DFT results

Within r2SCAN+SOC, HfNbN2 in Pbcm is found to have a density of electronic states g(E) within roughly 0.4 eV on either side of the Fermi level of 0.298 states/eV per atom.